DFT results

According to HSE06@PBE, Mg₂O₅Zn₃ (space group No. 44) has a calculated min. direct gap of 3.222 eV. As measured, Zn0.6Mg0.4O (alloy, wurtzite, P63mc) has an optical gap of 4.35 eV (film, 298 K, approximate, excitonic absorption edge, barrier layers, optical transmittance).

At the AM05 level, O₂Sn (space group No. 137) (remark: doubtful: the cell is unstable against strain in DFT) shows an elastic constant C11 of 269.0 GPa, an elastic constant C12 of 239.5 GPa, an elastic constant C13 of 85.55 GPa, an elastic constant C33 of 240.1 GPa and an elastic constant C44 of -0.23 GPa.